First-principles data

* ScIrCo4 (space group F-43m): PBEsol c44 103.9 GPa, highest spin magnetic moment among all atomic sites 1.595 Bohr magnetons, ν_VRH 0.309, longitudinal wave velocity of the polycrystalline aggregate 5.666 km s⁻¹, isotropic aggregate VS 2.976 km s⁻¹, Debye temperature derived from elastic moduli 428.9 K
* MgCd3Hg2Te6 (space group P3m1, No. 156): AM05 formation energy from the elements -0.4 eV per atom
* Cu2SiS3 (space group Cmc21), -3% biaxial strain in the (001) plane: HSE06 length of lattice vector a 10.68 Å, b-axis length 6.232 Å, lattice parameter c 6.169 Å, density 4.065 g cm⁻³, ⟨dNN⟩ 2.153 Å, shortest Si nearest-neighbour distance 2.073 Å; vs measured: Cu2SiS3 (high-temperature form, Cmc21): a = 3.684, c = 6.004 Å (298 K, on the paper's own axes); unstrained Cu2SiS3 (high-temperature form, Cmc21): density = 3.81 g/cm³
* YInSe2 (space group R-3m): SCAN (remark: doubtful: it includes the strain energy of another functional's geometry) formation energy from the elements -1.5 eV per atom
* Co2CuAl3 (space group Cmmm, No. 65): r2SCAN+rVV10 formation energy from the elements -0.4 eV per atom
* Na2MgZnSbAs (space group Pmm2, No. 25): BLYP+D3 computed energy gap 0.3 eV
* ferroelectric LN, +1.2% uniaxial strain along [0001]: optPBE-vdW elastic strain energy 0.807 meV/atom, uniaxial normal stress (compression negative) 2.242 GPa
* LiLa2AuO2Te2 (space group P-4m2, No. 115), +0.75% biaxial strain in the (001) plane: MS-B86bl elastic strain energy 0.596 meV/atom, mean in-plane stress (negative in compression) 0.819 GPa
* TaMoCo6 (space group P-6m2, No. 187): HSE06 computed energy gap 0.0 eV
* RbLiBr2 (space group Immm, No. 71), at 1.5 GPa: r2SCAN+D3(BJ)-ATM (remark: without LO-TO splitting) highest phonon wavenumber at q = 0 (without LO–TO splitting) 409 cm^-1
* Ba2Mg3Si (space group R-3m, No. 166): r2SCAN ρλ along the c-axis 13.71 10⁻¹⁶ Ω m²
* HfTi2O6 (space group Cm, No. 8): LDA (remark: doubtful: it includes the strain energy of another functional's geometry) formation energy from the elements -3.5 eV per atom
* CaPdAl6 (space group P4/mmm), -2.4% biaxial strain in the (001) plane: SG4 electronic density of states near the Fermi level (within about 0.2 eV) 0.311 states/eV per atom, mean in-plane stress (negative in compression) -2.464 GPa
* Li2HgPbO4 (space group I-42m): SevenNet-0 (machine-learned potential) (remark: doubtful: it relaxed to a cell whose proportions differ from the given one's by over 8%) atomic volume 14 A^3/atom
* BiP3S6 (space group P2_1/m, No. 11): r2SCAN+D3(BJ) computed energy gap 0.5 eV
* Zr3RhAl3Ge2 (space group P-62m): mBEEF electronic density of states near the Fermi level (within about 0.2 eV) 0.658 states/eV per atom